First-principles data

Crystal & Symmetry & Theory & Wave-like tunneling fraction of the lattice thermal conductivity at 300 K calculated with r2SCAN [%] & r2SCAN Boltzmann-transport lattice thermal conductivity anisotropy (highest/lowest direction) at 300 K & Smallest eigenvalue of the κ$_L$ tensor at 300 K (r2SCAN-BTE) [W/mK] & Average frequency-normalised phonon broadening at 300 K at the r2SCAN level [%] & Lattice thermal conductivity (κ$_{xx}$ + κ$_{yy}$ + κ$_{zz}$)/3 at 300 K (r2SCAN, BTE) [W/mK] \\
\hline
BaCuSiTe$_3$ & Pc & Boltzmann equation in r2SCAN & 39.41 & 1.13 & 0.32 & 6.1 & 0.34 \\